DFT results

r²SCAN+rVV10 run on amorphous-phase La2Si2O7, reaction La-O + HCl → La-Cl + H-O of one molecule with one La-O bond, at one 2.43 Å bond picked for a low transition state, with the attacked La bonded to 9 O, and the leaving O to 1 Si and 2 La at angles of 103° and 110° to the bond, before the molecule comes (remark: a learned potential made the glass) finished: attacked-La Bader charge = 2.23 e, QTAIM charge of the leaving O atom = -1.54 e
r²SCAN+rVV10 run on amorphous-phase La2Hf2O7, reaction La-O + HF → La-F + H-O of one molecule with one La-O bond, at one 2.43 Å bond picked for a low transition state, with the attacked La bonded to 5 O, and the leaving O to 1 Hf and 2 La at angles of 118° and 129° to the bond, before the molecule comes (remark: a learned potential made the glass) finished: attacked-La Bader charge = 2.14 e, QTAIM charge of the leaving O atom = -1.34 e